PBEsol gives triclinic TiZn₂Al₅ in No. 2 a volume of 15.7 Å³/atom.

r2SCAN gives a neutral Ir vacancy in TaRu3IrCo3 in P-4m2 (32-atom cell, from the pure elements) a defect formation energy of 2.67 eV.

PBEsol gives Au substituting for Ag in LaAg4Zn in F-43m (1 in 16) a substitution energy of -0.52 eV.

r²SCAN+D3(BJ) predicts that a sheet of monoclinic MgBrAt in No. 12 (2-layer) (remark: doubtful) has a hole mass (harmonic mean over directions) of 0.447 m_e.

WC predicts that tetragonal CaSnSeS in No. 119 has a volume of 24.6 Å³/atom.

r2SCAN gives Sb substituting for Si in BaScSi in P4/nmm (1 in 8) a density of states within about 0.4 eV of the Fermi level of 0.820 states/eV per atom.

HSE06 predicts that monoclinic LaBi₂Sn₃O₆Br₃ in No. 8 has a mean distance from La to its 4 nearest neighbours of 2.419 Å and a mean distance from Bi to its 4 nearest neighbours of 2.250 Å.

HSE06 predicts that a (110)-oriented surface of monoclinic Nb₅V in No. 12 (12.2 Å thin film) has a work function of 3.54 eV.

N12 gives a (101)-oriented surface of tetragonal Rh₂PdSi₂ in No. 127 (10.3 Å thin film) (remark: doubtful: it includes the strain energy of another functional's geometry) a surface energy of 2.13 J/m2.

HSE06 predicts that platinum-site gallium (next to 4 Al and 8 Pt) in tetragonal ScPt₆Al in No. 123 (1 in every 24 substituted) has a substitution energy of -1.34 eV.

r²SCAN+SOC predicts that tetragonal SrAg₂Al₂ in No. 129 (remark: doubtful: it includes the strain energy of another functional's geometry) has an energy of formation of -0.26 eV/atom.

vdW-DF-C09 predicts that monoclinic ZrTaSnSe₆ in No. 8 (remark: doubtful: it includes the strain energy of another functional's geometry) has an energy of formation of -0.84 eV/atom.

r²SCAN+SOC gives the (100) surface of Ruddlesden-Popper Sr2TiO4 in I4/mmm (7.7 Å film) an electron affinity of 1.39 eV.

r²SCAN+D3(BJ) gives orthorhombic V₅InC₂ in No. 71 a volume of 11.8 Å³/atom.

PBEsol gives the neutral phosphorus vacancy (site 2 of 4) in monoclinic GaAl₄P₄Sb in No. 8 (supercell of 30 atoms) a density of states within about 0.4 eV of the Fermi level of 0.150 states/eV per atom.

HSE06 gives a (101̄0)-oriented surface of hexagonal Y₆Ga₂Al in No. 189 (20.2 Å thin film) a density of states within about 0.2 eV of the Fermi level of 0.915 states/eV per atom.

r²SCAN+rVV10 predicts that tetragonal TiAuAl₂ in No. 123 has a density of states within about 0.4 eV of the Fermi level of 0.450 states/eV per atom.

PBEsol predicts that orthorhombic Na₂SnCl₄ in No. 65 has a bulk modulus of 15 GPa.

r²SCAN+rVV10 predicts that rhombohedral PbBrI in No. 166 has a lattice constant a of 4.497 Å and a lattice constant c of 39.73 Å.

HISS+SOC gives a (0001)-oriented surface of rhombohedral Nb₄W₃ in No. 166 (13.0 Å thin film) a work function of 4.22 eV.

PBEsol predicts that C40 chromium disilicide in No. 180 has a calculated smallest direct gap of 0.527 eV. Measurements on it find a smallest direct gap of 0.67 eV (optical absorption).

HSE06 gives Ag substituting for Zn in ZnN6 in P1 (1 in 4) a calculated widest gap near the Fermi level of 3.541 eV, a calculated gap between filled and empty levels of 1.136 eV, a net spin moment of the cell of 1 μB and a largest spin moment on one atom of 0.368 μB.

r2SCAN gives Pd substituting for Hg in stannite Cu2HgGeS4 in I-42m (1 in 4) a substitution energy of 0.30 eV.

PBEsol predicts that the (010) surface of Li2O in Pnma (4.6 Å film) has a surface energy of 0.85 J/m2.